gas-phase reaction [InBr]2 → 2 InBr; r2SCAN-D4//PBE0-D3(BJ); reaction enthalpy for dissociation at 298 K: 86.7 kJ/mol
the gas-phase reaction [InCl2(NH2)]2 → 2 InCl2(NH2); PBE0-D3(BJ) (remark: not checked against measurements); reaction enthalpy for dissociation at 298 K: 237.0 kJ/mol; reaction entropy at a temperature of 298 K and a pressure of 1 bar: 219 J/(mol K)
the gas-phase reaction [SrI2]2 → 2 SrI2; ωB97M-V//PBE0-D3(BJ) (remark: not checked against measurements); reaction enthalpy for dissociation at 298 K: 211.2 kJ/mol; reaction free energy at 298 K and 1 bar: 158 kJ/mol; reaction free energy at 500 K and 1 bar: 119 kJ/mol; reaction free energy at 700 K and 1 bar: 81 kJ/mol
gas-phase reaction [InMe2(OMe)]2 → 2 InMe2(OMe); CCSD(T)//PBE0-D3(BJ) (remark: not checked against measurements); reaction enthalpy for dissociation at 298 K: 212.2 kJ/mol
gas-phase reaction [InCl2(OH)]2 → 2 InCl2(OH); r2SCAN-D4//PBE0-D3(BJ) (remark: not checked against measurements); reaction enthalpy for dissociation at 298 K: 219.3 kJ/mol
gas-phase reaction [Sc(NH2)3]2 → 2 Sc(NH2)3; r2SCAN-D4//PBE0-D3(BJ) (remark: not checked against measurements); reaction enthalpy for dissociation at 298 K: 245.1 kJ/mol
gas-phase reaction [GaMe]2 → 2 GaMe; PBE0-D3(BJ); reaction enthalpy for dissociation at 298 K: 39.4 kJ/mol; reaction entropy at a temperature of 298 K and a pressure of 1 bar: 122 J/(mol K)
gas-phase reaction W2O2F8 → 2 WOF4; optB88-vdW//PBE0-D3(BJ) (remark: not checked against measurements); reaction enthalpy for dissociation at 298 K: 48.0 kJ/mol
the gas-phase reaction [GaCl2(OMe)]2 → 2 GaCl2(OMe); CCSD(T)//PBE0-D3(BJ) (remark: not checked against measurements); reaction enthalpy for dissociation at 298 K: 229.9 kJ/mol
gas-phase reaction [Mo(OH)4]2 → 2 Mo(OH)4; ωB97M(2)//PBE0-D3(BJ) (remark: not checked against measurements; a ground state's spin is unsure); reaction enthalpy for dissociation at 298 K: 193.7 kJ/mol
gas-phase reaction [Cu(OEt)]2 → 2 Cu(OEt); ωB97M(2)//PBE0-D3(BJ) (remark: not checked against measurements); reaction enthalpy for dissociation at 298 K: 245.2 kJ/mol
gas-phase reaction [Ga(CF3)3]2 → 2 Ga(CF3)3; ωB97M(2)//PBE0-D3(BJ) (remark: the dimer is a loose pair); reaction enthalpy for dissociation at 298 K: 89.7 kJ/mol
the gas-phase reaction [Al(NEt2)3]2 → 2 Al(NEt2)3; PBE0-D3(BJ) (remark: not checked against measurements); reaction enthalpy for dissociation at 298 K: 189.4 kJ/mol; reaction entropy at a temperature of 298 K and a pressure of 1 bar: 277 J/(mol K)
gas-phase reaction [Sb(OH)3]2 → 2 Sb(OH)3; PBE0-D3(BJ) (remark: not checked against measurements); reaction enthalpy for dissociation at 298 K: 66.5 kJ/mol; reaction entropy at a temperature of 298 K and a pressure of 1 bar: 213 J/(mol K)
gas-phase reaction [Mg(NMe2)2]2 → 2 Mg(NMe2)2; ωB97M(2)//PBE0-D3(BJ) (remark: not checked against measurements); reaction enthalpy for dissociation at 298 K: 253.5 kJ/mol
gas-phase reaction [B(NCO)3]2 → 2 B(NCO)3; r2SCAN-D4//PBE0-D3(BJ) (remark: not checked against measurements; the dimer is a loose pair); reaction enthalpy for dissociation at 298 K: 19.8 kJ/mol
gas-phase reaction [BCl2(NEt2)]2 → 2 BCl2(NEt2); CCSD(T)//PBE0-D3(BJ) (remark: not checked against measurements); reaction enthalpy for dissociation at 298 K: 48.4 kJ/mol
the gas-phase reaction [Zn(Me-amd)2]2 → 2 Zn(Me-amd)2, Me-amd: N,N'-dimethylacetamidinato; ωB97M-V//PBE0-D3(BJ) (remark: not checked against measurements); reaction enthalpy for dissociation at 298 K: 139.0 kJ/mol; reaction free energy at 298 K and 1 bar: 66 kJ/mol; reaction free energy at 500 K and 1 bar: 17 kJ/mol; reaction free energy at 700 K and 1 bar: -32 kJ/mol
gas-phase reaction [In(iBu)3]2 → 2 In(iBu)3; r2SCAN-D4//PBE0-D3(BJ) (remark: the dimer is a loose pair); reaction enthalpy for dissociation at 298 K: 47.6 kJ/mol
the gas-phase reaction [BH2(NMe2)]2 → 2 BH2(NMe2); r2SCAN-D4//PBE0-D3(BJ) (remark: not checked against measurements); reaction enthalpy for dissociation at 298 K: 76.0 kJ/mol
gas-phase reaction [In(NEtMe)3]2 → 2 In(NEtMe)3; r2SCAN-D4//PBE0-D3(BJ) (remark: not checked against measurements); reaction enthalpy for dissociation at 298 K: 183.0 kJ/mol
the gas-phase reaction [Ga(vinyl)3]2 → 2 Ga(vinyl)3; PBE0-D3(BJ) (remark: not checked against measurements; the dimer is a loose pair); reaction enthalpy for dissociation at 298 K: 64.8 kJ/mol; reaction entropy at a temperature of 298 K and a pressure of 1 bar: 180 J/(mol K)
the gas-phase reaction [Y(OEt)3]2 → 2 Y(OEt)3; r2SCAN-D4//PBE0-D3(BJ) (remark: not checked against measurements); reaction enthalpy for dissociation at 298 K: 268.0 kJ/mol
gas-phase reaction Mo2Br8 → 2 MoBr4; r2SCAN+rVV10//PBE0-D3(BJ) (remark: not checked against measurements; a ground state's spin is unsure); reaction enthalpy for dissociation at 298 K: 38.2 kJ/mol
the gas-phase reaction Ru3F15 → 3 RuF5; ωB97M-V//PBE0-D3(BJ) (remark: not checked against measurements; spin-contaminated; a ground state's spin is unsure); reaction enthalpy for dissociation at 298 K: 327.4 kJ/mol
gas-phase reaction [La(NEt2)3]2 → 2 La(NEt2)3; PBE0-D3(BJ) (remark: not checked against measurements); reaction enthalpy for dissociation at 298 K: 206.9 kJ/mol; reaction entropy at a temperature of 298 K and a pressure of 1 bar: 223 J/(mol K)
the gas-phase reaction [BCl2(SH)]2 → 2 BCl2(SH); PBE0-D3(BJ) (remark: not checked against measurements); reaction enthalpy for dissociation at 298 K: 14.8 kJ/mol; reaction entropy at a temperature of 298 K and a pressure of 1 bar: 203 J/(mol K)
the gas-phase reaction [Hf(iPr)4]2 → 2 Hf(iPr)4; ωB97M(2)//PBE0-D3(BJ) (remark: not checked against measurements; the dimer is a loose pair); reaction enthalpy for dissociation at 298 K: 32.5 kJ/mol
gas-phase reaction [GaMe2(NEt2)]2 → 2 GaMe2(NEt2); ωB97M-V//PBE0-D3(BJ) (remark: not checked against measurements); reaction enthalpy for dissociation at 298 K: 192.4 kJ/mol; reaction free energy at 298 K and 1 bar: 117 kJ/mol; reaction free energy at 500 K and 1 bar: 72 kJ/mol; reaction free energy at 700 K and 1 bar: 31 kJ/mol
gas-phase reaction [BH2I]2 → 2 BH2I; CCSD(T)//PBE0-D3(BJ) (remark: not checked against measurements); reaction enthalpy for dissociation at 298 K: 101.0 kJ/mol
gas-phase reaction [PbI2]2 → 2 PbI2; CCSD(T)//PBE0-D3(BJ) (remark: not checked against measurements); reaction enthalpy for dissociation at 298 K: 114.7 kJ/mol
gas-phase reaction Nb2Br10 → 2 NbBr5; rev-vdW-DF2//PBE0-D3(BJ) (remark: not checked against measurements); reaction enthalpy for dissociation at 298 K: 40.7 kJ/mol